The O–vacancy complex (ON–VB) in hexagonal boron nitride (at the measured lattice, charge 0, spin 1, about C2v symmetry, nucleus: B with 3 N at 1.44 to 1.45 Å, 3.7 Å from the atom with the most spin, mean of 2 alike, the higher in isotropic coupling's size of 2 such) was studied in r²SCAN on HSE06 geometries (remark: in a test radical the isotropic part was over 25% off the all-electron value), where its isotropic ¹¹B hyperfine coupling a equals 4.99 MHz and its axial ¹¹B hyperfine coupling b (A∥ = a + 2b) equals 0.81 MHz.